Simulation summary

transition-state theory on r2SCAN+rVV10 (no better than guessing on published processes) predicts that the initial uptake of tetrakis(tert-butoxo)hafnium after the inhibitor bis(dimethylamino)dimethylsilane (100 Pa; a full layer wherever it stays) on bare Cu(111) versus amorphous HfO2 with 6.7 OH per nm² (precursor at 10 Pa) (remark: this method missed its lab check on sticking probabilities; first steps on ideal surfaces, not a film's selectivity; one patch of a glass that a learned potential made; the limits are for a further step that takes 1 s or no time; this approach missed its lab check on selectivity; uptake on HfO2 is rough) has a lower limit of log10 of the uptake rate on Cu(111) over that on HfO2 (350 °C) of 9.8 and a upper limit of log10 of the uptake rate on Cu(111) over that on HfO2 (350 °C) of 13.5.